r²SCAN run on ScNiSi2 (scandium nickel silicide) [Cmcm, no. 63] finished: net magnetic moment = 0.0 μB/atom
r²SCAN linear response, mean field run on MnFeVTe3 (manganese iron vanadium telluride) [R3m, no. 160], transition: Néel finished: mean-field Néel temperature by linear response = 305 K
r²SCAN+rVV10 run on Gd(NH2)3 [P63/m, no. 176] finished: volume = 8 Å³/atom
r²SCAN+rVV10 run on TlLaOSe [R-3m, no. 166] finished: density = 7.32 g/cm³, energy above competing phases = 11 meV/atom, cohesive energy = 5.33 eV/atom
r²SCAN+rVV10 run on LaSBr [P21/c, no. 14] finished: density = 4.72 g/cm³, energy above competing phases = -3 meV/atom, cohesive energy = 5.37 eV/atom; vs experiment: LaSBr (CeSI type, orthorhombic, Pbca): density 4.72 g/cm³ (X-ray density)
r²SCAN run on Ti2IrAu intermetallic [Fm-3m, no. 225] finished: volume = 16 Å³/atom
r²SCAN run on Ag2PdCl6 [P312] finished: formation energy = -0.6 eV/atom
GGA-PBE run on FeSi-type PtGa finished: density = 14.31 g/cm³, energy above competing phases = -39 meV/atom, cohesive energy = 4.71 eV/atom, states at Fermi level = 0.22 per eV per atom